Pt3PdSi4 in Pmc21, Ga substituting for Pt (site 1 of 3), 16.7% Ga | LAK | density of states within about 0.4 eV of the Fermi energy 0.301 states/eV per atom
AlB3P4 in C2/m, monoclinic | r2SCAN | density of states within about 0.4 eV of the Fermi energy 0.065 states/eV per atom
NbWMo2S8 in Pmm2, orthorhombic, Sb(Mo) defect (site 1 of 2), 1 in 4 | rev-vdW-DF2 | density of states within about 0.4 eV of the Fermi energy 0.209 states/eV per atom
HfNbW2C3 in R3m, rhombohedral, C(i)^{0} defect, 28-atom cell | r2SCAN | density of states within about 0.4 eV of the Fermi energy 0.318 states/eV per atom
Ge2SbGaTe5 in P3m1, trigonal, Br(Te) defect (next to 6 Ge), 5% Br | rev-vdW-DF2 (remark: doubtful: the average over energy may be far from the value at the Fermi level itself, and can even change the other way) | density of states within about 0.4 eV of the Fermi energy 0.326 states/eV per atom
NiCuSb2 in P-3m1, Al substituting for Ni, 16.7% Al | PBEsol | density of states within about 0.4 eV of the Fermi energy 0.414 states/eV per atom
rock-salt ZrN in Fm-3m, C substituting for N, 25% C | PBE | density of states within about 0.4 eV of the Fermi energy 0.292 states/eV per atom
PdGa5 in I4/mcm, tetragonal, Zn(Ga) defect (2-fold site), 1 in 20 | r2SCAN | density of states within about 0.4 eV of the Fermi energy 0.234 states/eV per atom
ZrSnSe4, ultrathin sheet | PBEsol | density of states within about 0.4 eV of the Fermi energy 0.209 states/eV per atom
NbMoSe4 in Pmma, S substituting for Se (next to 1 Mo and 2 Nb), 1 in 16 | r2SCAN+D3(BJ) (remark: doubtful: the cells may differ in a second way, such as a distortion that only some of them made, so their differences needn't come from the stated change) | density of states within about 0.4 eV of the Fermi energy 0.409 states/eV per atom
hexagonal Ta5Si3 in P63/mcm | PBE | density of states within about 0.4 eV of the Fermi energy 0.610 states/eV per atom
NbWTi2O8 in Cm, monoclinic | PW91 | density of states within about 0.4 eV of the Fermi energy 0.210 states/eV per atom
Ta3V in P2/m, monoclinic, neutral vanadium on the Ta site (14-fold site), under -0.8% of biaxial strain in the (001) plane ({211} on the underlying cubic axes), 32-atom cell | PBEsol | density of states within about 0.4 eV of the Fermi energy 1.398 states/eV per atom
Ge2PbC3 in P3m1, neutral C vacancy (site 2 of 3), 24-atom cell | vdW-DF-cx | density of states within about 0.4 eV of the Fermi energy 0.212 states/eV per atom
Ni2TlS2 in I4/mmm, tetragonal, B(i)^{0} defect, 25-atom cell | r2SCAN | density of states within about 0.4 eV of the Fermi energy 0.703 states/eV per atom
NbW2MoSe8 in P3m1, trigonal, I(Se) defect (site 4 of 8), 1 in 24 | GFN1-xTB (tight binding) | density of states within about 0.4 eV of the Fermi energy 0.327 states/eV per atom
Co3NiSi4 in R3 | r2SCAN | density of states within about 0.4 eV of the Fermi energy 0.327 states/eV per atom
Hf2Zr2CN3 in R-3m, rhombohedral, W(Zr) defect, 1 in 8 | r2SCAN | density of states within about 0.4 eV of the Fermi energy 0.250 states/eV per atom
GaAl3N3P in P3m1, neutral N vacancy (next to 1 Al and 3 Ga), 32-atom cell | PBE+D3(BJ) | density of states within about 0.4 eV of the Fermi energy 0.116 states/eV per atom
FeB-type HfSi in Pnma | PBE | density of states within about 0.4 eV of the Fermi energy 0.284 states/eV per atom
Pt4GeSi in C2/m, neutral Si vacancy, 24-atom cell | r2SCAN | density of states within about 0.4 eV of the Fermi energy 0.320 states/eV per atom
hcp cadmium metal(10-10) slab, 5.1 Å film | WC | density of states within about 0.4 eV of the Fermi energy 0.388 states/eV per atom
La2Ir2I in P6_3/mmc, hexagonal, La(Ir)^{0} defect, 30-atom cell | optB88-vdW (remark: doubtful: the average over energy may be far from the value at the Fermi level itself, and can even change the other way) | density of states within about 0.4 eV of the Fermi energy 0.714 states/eV per atom
CoPt3Si4 in Pm, monoclinic | r2SCAN+rVV10 | density of states within about 0.4 eV of the Fermi energy 0.246 states/eV per atom
Si5C in Imm2, orthorhombic | r2SCAN | density of states within about 0.4 eV of the Fermi energy 0.057 states/eV per atom
Zr2W2C3 in R3m, rhombohedral, V(C)^{0} defect (site 1 of 3), 28-atom cell | r2SCAN | density of states within about 0.4 eV of the Fermi energy 0.365 states/eV per atom
Fe3InC in Pm-3m, cubic | PBEsol | density of states within about 0.4 eV of the Fermi energy 1.018 states/eV per atom | spin polarization ratio near the Fermi energy -38.88 % | largest on-site spin moment 1.151 μB
NbWTe4 in P-6m2, I substituting for Te (next to 3 W), 25% I | r2SCAN | density of states within about 0.4 eV of the Fermi energy 0.805 states/eV per atom
Ga4B2P5Sb in P3m1, neutral Ga vacancy (site 1 of 4), 36-atom cell | r2SCAN+D3(BJ)-ATM | density of states within about 0.4 eV of the Fermi energy 0.154 states/eV per atom
BaSrNb2O6 in Fm-3m, cubic, Ba(i)^{0} defect, 30-atom cell | revPBE | density of states within about 0.4 eV of the Fermi energy 0.271 states/eV per atom
ScVSi2S2 in P4mm | PW91 | density of states within about 0.4 eV of the Fermi energy 0.457 states/eV per atom
LuBa2Cu3O6 in P4/mmm, tetragonal | PBEsol | density of states within about 0.4 eV of the Fermi energy 0.380 states/eV per atom